Simulation summary

With DFT-r2SCAN, we obtain for RuBiCaO<sub>6</sub> (P-31c) an rms displacement of O along c at 298 K of 0.096 angstrom and an rms thermal displacement of O atoms normal to the c axis at 298 K of 0.089 angstrom.
Calculations on Cs2NaVO4 (P21/m) with DFT-r2SCAN yield a root-mean-square displacement of vanadium atoms along a at 298 K of 0.106 angstrom, a root mean square displacement (RMSD) of V along the crystallographic b axis at 298 K of 0.098 angstrom, an rms displacement of V along c at 298 K of 0.091 angstrom, a root-mean-square displacement of oxygen atoms along a at 298 K of 0.146 angstrom, a root mean square displacement (RMSD) of O along the crystallographic b axis at 298 K of 0.139 angstrom and an rms displacement of O along c at 298 K of 0.131 angstrom.